Compound  Space group  Case  Functional  Result
V2SSe2  P-3m1, No. 164  P = 0.5 GPa  DFT (LDA)  density of states within about 0.2 eV of the Fermi level 0.889 states/eV per atom; spin polarisation near the Fermi level 37.72 %; largest spin moment on one atom 1.683 μB
δ′-NbN  P63/mmc  -  r2SCAN+rVV10  density of states within about 0.2 eV of the Fermi level 0.294 states/eV per atom; mean Fermi velocity 4.220 10⁵ m/s
In3Sn2  Fmmm  +1.6% biaxial strain in the (001) plane  DFT (PBEsol)  density of states within about 0.2 eV of the Fermi level 0.509 states/eV per atom; mean in-plane stress, positive in tension 0.485 GPa
Rb2IrF6  P-3m1  -  vdW-DF-C09  density of states within about 0.2 eV of the Fermi level 0.807 states/eV per atom; spin polarisation near the Fermi level -98.42 %; largest spin moment on one atom 0.651 μB